At the LDA level, K2CdSnS4 in I-4 (at 2 GPa) shows a calculated bandgap energy of 1.67 eV. When K2CdSnS4 (monoclinic) at ambient pressure is measured, the band gap is 2.2 eV.
At the HSE06 level, monoclinic PbInTe in C2/m, monoclinic shows a calculated bandgap energy of 0.00 eV.